- NaSnAs (P63mc): DFT (PBE) theoretical density 4.25 g/cm^3, formation energy with respect to competing phases -27 meV atom⁻¹, cohesive energy per atom 2.74 eV/atom
- Ag5Pb2O6 (C2/m): DFT (r2SCAN) theoretical density 8.57 g/cm^3, cohesive energy per atom 3.33 eV/atom, DOS at E<sub>F</sub> 0.101 per eV per atom
- Bi2O3 (Iba2): r2SCAN+rVV10 theoretical density 9.11 g/cm^3, formation energy with respect to competing phases 19 meV atom⁻¹, cohesive energy per atom 4.05 eV/atom [experiment: Bi2O3 (P21/c): cohesive energy = 1735.6 kJ/mol, or 3.5977 eV per atom (298 K, standard enthalpy of atomisation); Bi2O3 (α (bismite), P21/c): density = 9.371 g/cm³ (298 K, X-ray density)]
- Na2Hg2O2ICl (Pmma): DFT (PBE) theoretical density 5.32 g/cm^3, formation energy with respect to competing phases 62 meV atom⁻¹, cohesive energy per atom 2.38 eV/atom
- Li<sub>2</sub>NiW<sub>2</sub>O<sub>8</sub> (P-1, triclinic): r2SCAN+U theoretical density 7.04 g/cm^3, formation energy with respect to competing phases -9 meV atom⁻¹
- natisite-type Li<sub>2</sub>TiSiO<sub>5</sub>: DFT (r2SCAN) theoretical density 3.11 g/cm^3, formation energy with respect to competing phases -16 meV atom⁻¹, cohesive energy per atom 5.92 eV/atom
- ScAsO<sub>4</sub> (P2/c, monoclinic): DFT (r2SCAN) theoretical density 4.93 g/cm^3, formation energy with respect to competing phases 84 meV atom⁻¹
- Na2LiSn (F-43m): DFT (r2SCAN) theoretical density 2.95 g/cm^3, formation energy with respect to competing phases 63 meV atom⁻¹, cohesive energy per atom 1.98 eV/atom, DOS at E<sub>F</sub> 0.54 per eV per atom
- RbNiCl3 (Pm-3m): r2SCAN+U+rVV10 theoretical density 3.68 g/cm^3, formation energy with respect to competing phases 44 meV atom⁻¹
- Pb5Mn2O9 (Cm): r2SCAN+U theoretical density 8.48 g/cm^3, formation energy with respect to competing phases 156 meV atom⁻¹
- ErSbTe (P4/nmm, tetragonal): DFT (PBE) theoretical density 8.28 g/cm^3, formation energy with respect to competing phases -35 meV atom⁻¹, DOS at E<sub>F</sub> 0.25 per eV per atom
- Pd<sub>2</sub>Cu (Immm, orthorhombic): DFT (r2SCAN) theoretical density 11.00 g/cm^3, formation energy with respect to competing phases 24 meV atom⁻¹, cohesive energy per atom 4.09 eV/atom, DOS at E<sub>F</sub> 1.00 per eV per atom